Simulation summary

r²SCAN run on Σ3 (112)[1-10] symmetric tilt grain boundary in L1₂ Al3Sc with Mn at the Sc site, areal solute density 1.22 atoms/nm² finished: shortest Mn-Al contact = 2.63 Å, grain boundary expansion relative to the clean boundary, measured along the boundary normal = -0.12 Å, Mn solute magnetic moment = 3.12 μB